- Tm₄IrHg₃ (P4/mmm): a learned potential, quasi-harmonic to first order, on a structure that the potential relaxed and DFT didn't thermal expansion along c at 300 K by a learned potential 10.4 10⁻⁶/K
- Ti₂ReIr (Fm3̄m): r²SCAN phonon-limited resistivity at 300 K 7.1 μΩ cm
- SnSe (Pmn2₁): r²SCAN hole mass in the heaviest direction 4.23 mₑ, holes' distance to the next band at their edge 0.09 eV, electrons' least distance to the next band, among the states near their edge 0.24 eV, holes' least distance to the next band, among the states near their edge 0.00 eV, mean mass of the heavier carrier 0.64 mₑ; vs expt.: SnSe (orthorhombic, distorted NaCl, Pnma): hole mass 0.15 m_e
- TiNbCCl₂ (P3m1): r²SCAN volume 16.7 Å³/atom
- Pb3LaO4Cl (I4mm): r2SCAN+rVV10 net magnetic moment 0.00 μB/atom
- Cr₄AlB₄ (Immm): r²SCAN share of sunlight that a flat surface absorbs 43 %, plasmonic quality −ε1/ε2 at 633 nm 0.00, reflectance at 633 nm 57 %, contrast of the reflectance between polarisations at 633 nm 5 points, ratio of the second-greatest to the greatest of the three principal plasma energies 0.74
- SnAsPS (Pmn21): r2SCAN+rVV10 density 4.63 g/cm³, energy above competing phases 48 meV/atom, cohesive energy 3.50 eV/atom
- monoclinic InSe (C2/m): r2SCAN+rVV10 with independent particles and r2SCAN+rVV10's gap, where absorption reaches 1 per μm (remark: by direct transitions alone, 0.31 eV above the indirect gap) photon energy at which absorption reaches 1 per μm 1.58 eV